{"formula": "AlSb(110) clean surface", "case": "reaction Ga(C2H5)3(g) → Ga(C2H5)2* + C2H5* (dissociative adsorption; Ga(C2H5)2 goes to the Sb atom and C2H5 to the Al atom) at two bonded surface atoms (bare Al and bare Sb), 1.61 nm² surface cell", "xc": "r²SCAN+rVV10", "Bader charge of the reacting Sb atom at the transition state [e]": -1.62, "Bader charge of the reacting Al atom at the transition state [e]": 1.96, "Bader charge of the reacting Ga atom at the transition state [e]": 1.10, "Bader charge of the reacting C atom at the transition state [e]": -0.74}